Calculated properties

crystal, symmetry, theory, remark, net magnetic moment μ [μB per atom]
Hf2P3Se, P4mm, r²SCAN, -, 0.00
LuReB4, "Cmmm, orthorhombic", r²SCAN, -, 0.00
CsRh2S2, "I4/mmm, tetragonal", r²SCAN, the magnetic order is undecided, 0.28
Rb2PdO2, "I4/mmm, tetragonal", r²SCAN, -, 0.00